Calculated properties

With GGA-PBEsol, we obtain for Na₂TaBiO₆ (R3, #146) ((0001) in-plane biaxial strain of -1.6%) an energy relative to the unstrained cell of 4.454 meV/atom and a mean in-plane stress, positive in tension of -3.632 GPa.
With r2SCAN+D3(BJ)-ATM, we obtain for Na₃TaSe₄ (I4̄2m, #121) a volume of 31.4 Å³ per atom.
With N12, we obtain for rhombohedral SrUO₄ a lowest optical phonon at the zone centre (negative if imaginary) of 123.3 cm⁻¹, a mean electronic relative permittivity of 6.295, a long-wavelength refractive index (mean over directions) of 2.509 and a birefringence (extraordinary less ordinary index) of -0.479.
Calculations on ZrAu (Cmcm, #63) (constrained to the ZrRh lattice) with r²SCAN yield a density of states within about 0.2 eV of the Fermi level of 0.880 states/eV per atom, a mean Fermi velocity of 2.908 10⁵ m/s, a Drude plasma energy (mean over directions) of 3.982 eV and a resistivity times mean free path, ρλ (mean over directions) of 11.56 10⁻¹⁶ Ω m².
Calculations on BaNiZn (P6₃/mmc, #194) with r2SCAN+rVV10 yield a volume of 24.1 Å³ per atom.
Calculations on Nb₃W₃AlSn (R3, #146) with HSE yield a density of states within about 0.2 eV of the Fermi level of 0.276 states/eV per atom, a shear modulus (Hill average) of 95.44 GPa, a Young's modulus (Hill average) of 250.1 GPa, an elastic constant C11 of 341.9 GPa, an elastic constant C12 of 149.6 GPa and an elastic constant C13 of 169.1 GPa.
Calculations on V₅Pb (Cmmm, #65) with HSE yield a lowest optical phonon at the zone centre (negative if imaginary) of 124.9 cm⁻¹.
Calculations on B2 CoAl (Pm3̄m, #221) ((111) in-plane biaxial strain of +2%) with r²SCAN yield a density of states within about 0.2 eV of the Fermi level of 0.433 states/eV per atom, a mean Fermi velocity of 2.971 10⁵ m/s, an energy relative to the unstrained cell of 12.46 meV/atom and a mean in-plane stress, positive in tension of 8.585 GPa.
Calculations on BaPdGaSi₂ (I4mm, #107) with GGA-PBEsol yield a lowest optical phonon at the zone centre (negative if imaginary) of 87.00 cm⁻¹, a resistivity from phonons at 300 K (in the basal plane) of 31.48 μΩ cm, a resistivity from phonons at 300 K (along c) of 25.89 μΩ cm, an electron-phonon coupling constant λ of 0.488 and an electrons' mean free path at 300 K of 7.716 nm.
Calculations on BaLaCu₄ (P6/mmm, #191) (constrained to the BaLaZn₄ lattice) with HSE12s yield a lowest optical phonon at the zone centre (negative if imaginary) of 37.01 cm⁻¹.
Calculations on Al2BP3 (I-4m2) with GGA-PBEsol yield a volume of 17.2 Å³ per atom.
With GGA-PBEsol, we obtain for Al6As5Sb (P3m1) (+3% biaxial strain in the (0001) plane) a theoretical smallest direct gap of 0.612 eV.